Computed values

LaMnRuP2 (space group I-4m2, no. 119), neutral V_La, 25-atom cell, from the pure elements by TM (remark: doubtful: it includes the strain energy of another functional's geometry) -> formation energy 4.8 eV
Mg3Ga (space group R-3m, no. 166) by DFT (PBEsol) (remark: without LO-TO splitting) -> highest zone-center phonon 301 cm-1
ilmenite-type lithium niobate (space group R-3, no. 148) by HSE06 hybrid DFT -> calculated widest gap near the Fermi level 5.613 eV, calculated gap between filled and empty levels 5.613 eV [observed: LiNbO3 (trigonal, R3c): band gap = 4.2 eV (single crystal)]
Sc2NO (space group C2/c, no. 15), (001) facet, 11.1 Å film by BEEF-vdW -> work function 2.4 eV